Calculated properties

DFT (r2SCAN) predicts that the (1 0 1) marcasite-type copper diselenide surface has a work function of 5.24 eV.
r2SCAN+rVV10 predicts that the (103) surface of SrNi2Sb2 (space group I4/mmm) (no spin) has a work function of 3.90 eV.